{"formula": "wurtzite gallium(III) nitride", "sg": "#186", "case": "complex of a Li-on-Ga substitution and a P-on-N substitution, lowest-energy configuration for each charge state", "xc": "HSE06", "remark": "not checked against measurements", "hydrostatic strain-induced shift in formation energy for charge state q = -1 at ΔV/V = -1.5%, with EF at the valence band maximum [meV]": 218, "hydrostatic strain-induced shift in formation energy for charge state q = -1 at ΔV/V = +1.5%, with EF at the valence band maximum [meV]": -222, "E_form(ε_biax = -2%) − E_form(ε_biax = 0), (001) plane, q = -1, EF = EV [meV]": 563, "E_form(ε_biax = +2%) − E_form(ε_biax = 0), (001) plane, q = -1, EF = EV [meV]": -746, "change in defect formation energy at -1% strain under uniaxial stress along [100], charge state -1, Fermi level at the VBM [meV]": 60, "change in defect formation energy at +1% strain under uniaxial stress along [100], charge state -1, Fermi level at the VBM [meV]": -139}
{"formula": "4H-silicon carbide", "sg": "#186", "case": "complex of a Be-on-Si substitution and a Sc-on-Si substitution, lowest-energy configuration for each charge state", "xc": "HSE06", "remark": "not checked against measurements", "hydrostatic strain-induced shift in formation energy for charge state q = 0 at ΔV/V = -1.5% [meV]": 141, "hydrostatic strain-induced shift in formation energy for charge state q = 0 at ΔV/V = +1.5% [meV]": -152, "E_form(ε_biax = +2%) − E_form(ε_biax = 0), (001) plane, q = 0 [meV]": -393, "strain-induced shift in formation energy for the lowest-energy defect orientation, uniaxial stress along [100], -1% strain, q = 0 [meV]": -93, "strain-induced shift in formation energy for the lowest-energy defect orientation, uniaxial stress along [100], +1% strain, q = 0 [meV]": -142}
{"formula": "quartz-type germania", "case": "complex of a Hf-on-Ge substitution and an O monovacancy, lowest-energy configuration for each charge state", "xc": "HSE06", "remark": "the pair may not be bound; not checked against measurements", "hydrostatic strain-induced shift in formation energy for charge state q = 0 at ΔV/V = -1.5% [meV]": 30, "hydrostatic strain-induced shift in formation energy for charge state q = 0 at ΔV/V = +1.5% [meV]": -33, "E_form(ε_biax = -2%) − E_form(ε_biax = 0), (001) plane, q = 0 [meV]": 45, "E_form(ε_biax = +2%) − E_form(ε_biax = 0), (001) plane, q = 0 [meV]": -72, "strain-induced shift in formation energy for the lowest-energy defect orientation, uniaxial stress along [100], -1% strain, q = 0 [meV]": -18, "strain-induced shift in formation energy for the lowest-energy defect orientation, uniaxial stress along [100], +1% strain, q = 0 [meV]": -33}
{"formula": "α-quartz silicon dioxide", "case": "complex of a C-on-Si substitution and a Ga-on-Si substitution, lowest-energy configuration for each charge state", "xc": "HSE06", "remark": "not checked against measurements", "hydrostatic strain-induced shift in formation energy for charge state q = -1 at ΔV/V = -1.5%, with EF at the valence band maximum [meV]": -61, "hydrostatic strain-induced shift in formation energy for charge state q = -1 at ΔV/V = +1.5%, with EF at the valence band maximum [meV]": 62, "E_form(ε_biax = -2%) − E_form(ε_biax = 0), (001) plane, q = -1, EF = EV [meV]": -127, "E_form(ε_biax = +2%) − E_form(ε_biax = 0), (001) plane, q = -1, EF = EV [meV]": 124, "formation energy at -1% strain under [100] uniaxial stress relative to the unstrained crystal, charge state -1, energetically most favourable orientation, Fermi level at the valence band maximum [meV]": -62, "formation energy at +1% strain under [100] uniaxial stress relative to the unstrained crystal, charge state -1, energetically most favourable orientation, Fermi level at the valence band maximum [meV]": -19}